First-principles data

We ran MGGAC on SrTiO3 (Amm2) (remark: doubtful) and found that its m_h* (harmonic average over directions) is 1.155 mₑ.
When SrNiO3 (P6_3mc) (under biaxial strain of -0.75% in the (11-20) plane) is calculated with DFT-PBEsol (remark: doubtful), the m_h* (harmonic average over directions) is 3.700 mₑ.
When RbMg4PAs2 (P4/mmm) is calculated with OFR2, the m_h* (harmonic average over directions) is 0.742 mₑ.
When Sr3V2O8 (C2) (-1.6% biaxial strain in the (001) plane) is calculated with SOGGA11 (remark: doubtful), the m_h* (harmonic average over directions) is 2.819 mₑ.
When RbAlBiH (R3m) is calculated with MS2 (remark: doubtful), the m_h* (harmonic average over directions) is 0.159 mₑ.
We ran MVS on SrCaSnPbTe4 (P2/m) (uniaxial [010] strain of +2%) and found that its m_h* (harmonic average over directions) is 0.339 mₑ.
When Mg2CdZnS4 (P3m1) (ε_biax = +2.4% in the (0001) plane, all other strains zero) is calculated with TASK, the m_h* (harmonic average over directions) is 0.800 mₑ.
When Lu2S3 (Pnma) (uniaxial [001] strain of +2%) is calculated with DFT-PBEsol, the m_h* (harmonic average over directions) is 0.510 mₑ, the energy relative to the unstrained structure is 1.854 meV atom⁻¹ and the uniaxial stress (tension positive) is 1.623 GPa.
We ran PBEsol+SOC on SiSn (F-43m) and found that its m_h* (harmonic average over directions) is 0.067 mₑ.
We ran DFT-PBEsol on K2LiAs (Cmcm) and found that its m_h* (harmonic average over directions) is 2.109 mₑ, its G_H is 9.76 GPa, its aggregate Young's modulus Y (VRH) is 24.74 GPa, its Poisson's ratio from the Hill-averaged bulk and shear moduli is 0.268 and its isotropic aggregate V_P is 3.712 km/s.
When KLaZrSnO6 (P-42c) is calculated with DFT-r2SCAN (remark: doubtful), the m_h* (harmonic average over directions) is 1.625 mₑ.
We ran DFT-PBEsol on LiAlS2 (R3m) and found that its m_h* (harmonic average over directions) is 0.689 mₑ, its G_H is 16.50 GPa, its aggregate Young's modulus Y (VRH) is 45.57 GPa, its C11 is 138.5 GPa and its C12 is 45.37 GPa.
We ran mTASK on SiBi4Se7 (P-3m1) and found that its m_h* (harmonic average over directions) is 0.735 mₑ.
When CdAl4Sb4Se (R3m) (+2.4% uniaxial strain along [11-20]) is calculated with DFT (LDA), the m_h* (harmonic average over directions) is 0.171 mₑ.
When In4Ga2P3As3 (P-4m2) is calculated with DFT-PBEsol (remark: doubtful: the gap is so narrow that the bands may be inverted), the m_h* (harmonic average over directions) is 0.052 mₑ.
We ran HLE17 on Na2GeI4 (I4/mmm) and found that its m_h* (harmonic average over directions) is 0.189 mₑ.
We ran WC on CaSnZn2O4 (Pmm2) and found that its m_h* (harmonic average over directions) is 3.106 mₑ.
When RbCdCl2Br (P4/mmm) (+2% axial strain along [001] at fixed cross-section) is calculated with EV93 (remark: doubtful), the m_h* (harmonic average over directions) is 0.670 mₑ.
We ran GLLB-SC on WAlO4 (C2/m) (remark: doubtful) and found that its m_h* (harmonic average over directions) is 7.514 mₑ.
When BaSrAl4Te4Se4 (C222) is calculated with DFT (LDA), the m_h* (harmonic average over directions) is 0.595 mₑ.
When GeBr3 (R-3) (on the lattice of GeI3) is calculated with r2SCAN+D3(BJ) (remark: doubtful), the m_h* (harmonic average over directions) is 2.296 mₑ.
When La2Te2HF (P-6m2) is calculated with DFT-PBEsol (remark: doubtful: two programs disagree under PBEsol), the m_h* (harmonic average over directions) is 0.594 mₑ.
When InGa7Se5S3 (P3m1) (at a pressure of 1.5 GPa) is calculated with rev-vdW-DF2, the m_h* (harmonic average over directions) is 0.230 mₑ.
When Pb2Cd2S3Te (P4mm) is calculated with HLE17, the m_h* (harmonic average over directions) is 0.187 mₑ.
We ran rev-vdW-DF2 on GaBN2 (Aem2) (at a pressure of 2 GPa) and found that its m_h* (harmonic average over directions) is 1.134 mₑ.
When RbTiPO5 (Pna21) (at 2.5 GPa) is calculated with TASK (remark: doubtful), the m_h* (harmonic average over directions) is 1.895 mₑ.
When Se2S (P1) is calculated with TASK (remark: doubtful), the m_h* (harmonic average over directions) is 2.082 mₑ.
We ran AM05 on CaHgPH (R-3m) and found that its m_h* (harmonic average over directions) is 0.242 mₑ.
We ran DFT-PBEsol on Cd2TeSO8 (P-4m2) (on the lattice of Mg2TeSO8) (remark: doubtful) and found that its m_h* (harmonic average over directions) is 3.675 mₑ.
We ran TASK on FeBiTe (P2_1/c) and found that its m_h* (harmonic average over directions) is 0.743 mₑ.
When ScGe2BiTe5 (P3m1) is calculated with rev-vdW-DF2, the m_h* (harmonic average over directions) is 0.184 mₑ.
We ran r2SCAN+D3(BJ)-ATM on C7H5Br2NO2 (P-1) (at a pressure of 1 GPa) and found that its m_h* (harmonic average over directions) is 2.488 mₑ.